Calculated properties

We ran r²SCAN on BaIr6Al12 [R-3m] and found that its interband part of Im ε(ω) at a photon energy of 3 eV is 14 and its interband part of Im ε(ω) at a photon energy of 5 eV is 9.8.

We ran r²SCAN on hexagonal DyAgSn [P63mc] and found that its interband part of Im ε(ω) at a photon energy of 3 eV is 13 and its interband part of Im ε(ω) at a photon energy of 5 eV is 8.5.

We ran r²SCAN on La2YMg6 [P6/mmm] and found that its interband part of Im ε(ω) at a photon energy of 3 eV is 7.4 and its interband part of Im ε(ω) at a photon energy of 5 eV is 4.7.

We ran r²SCAN on orthorhombic BaPdIn4 [Pmma] and found that its interband part of Im ε(ω) at a photon energy of 0.5 eV is 40, its interband part of Im ε(ω) at a photon energy of 0.75 eV is 40, its interband part of Im ε(ω) at a photon energy of 1 eV is 45, its interband part of Im ε(ω) at a photon energy of 1.25 eV is 41, its interband part of Im ε(ω) at a photon energy of 1.5 eV is 36 and its interband part of Im ε(ω) at a photon energy of 2 eV is 25.